DFT results

Compound	Space group	Theory	Remark	Magnetic moment per atom [μ_B/atom]
zircon-type yttrium chromate(V)	-	rev-vdW-DF2	-	0.17
ScNi2	Fd-3m	r²SCAN+rVV10	-	0.00
Cr2N (chromium heminitride)	P-31m	r²SCAN+D3	in its own antiferromagnetic order	0.00
marcasite FeTe2	Pnnm	vdW-DF-cx	-	0.00
CeB6 (cerium hexaboride)	Pm-3m	GGA-PBEsol	-	0.09
La3Se4	I-43d	vdW-DF-cx	-	0.00
GdScO3	Pnma	LDA	in its own antiferromagnetic order	0.00
hcp Y	P63/mmc	PBE+D3	-	0.00
L21 Cu2NiSn	-	optB88-vdW	-	0.00
B2 TiCo	-	r²SCAN+D3	-	0.45
Pd (palladium)	-	B3LYP	-	0.45
AlB2-type chromium diboride	-	revPBE	in its own antiferromagnetic order	0.00
TiOBr (titanium(III) oxybromide)	Pmmn	GGA-PBE	it relaxed far from the starting structure	0.00
hexagonal lutetium manganite	P6_3cm	vdW-DF3-opt2	-	0.27
Mn3Si	Fm-3m	LAK	in its own antiferromagnetic order	0.00
Mn5Si3O12 garnet	-	revPBE	-	0.15